Simulation summary

With DFT (r2SCAN), we obtain for intermetallic Nb2Ni3Ga(0001) surface in P63/mmc a r2SCAN molecular adsorption energy of H2S of -0.73 eV.
With DFT (r2SCAN), we obtain for the (111) surface of TbNiB4 in I4/mmm a r2SCAN molecular adsorption energy of H2S of -0.74 eV.
With DFT (r2SCAN), we obtain for the (0001) surface of Pd2TlIn2 in P-3m1 a r2SCAN molecular adsorption energy of H2S of -0.53 eV.
With DFT (r2SCAN), we obtain for L12 Pt3In(111) surface a r2SCAN molecular adsorption energy of H2S of -0.67 eV.